crystal & symmetry & case & theory & remark & principal component of A(¹⁴N) with the smallest absolute value [MHz] & ¹⁴N principal hyperfine coupling constant (middle by magnitude) [MHz] & A(¹⁴N) principal value (largest in magnitude) [MHz] & core spin-polarisation contribution to the ¹⁴N Fermi contact term [MHz] \\
\hline
wurtzite GaN & P6₃mc, #186 & vacancy–Mn defect pair (V_N–Mn_Ga), charge -1, spin 2, about C1 symmetry, nucleus: N with 4 Ga at 1.92 to 1.97 Å, 3.59 Å from the atom with the most spin, mean of 2 alike & HSE06 & may be spin-contaminated & -5.13 & -5.24 & -6.33 & 0.36 \\
wurtzite AlN & - & Mg–Mg defect pair (Mg_Al–Mg_Al), charge -1, spin 1/2, about Cs symmetry, nucleus: N with 4 Al at 1.88 to 1.90 Å, 2.94 Å from the atom with the most spin, mean of 2 alike & HSE06 & - & -0.25 & -0.28 & 4.49 & -1.43 \\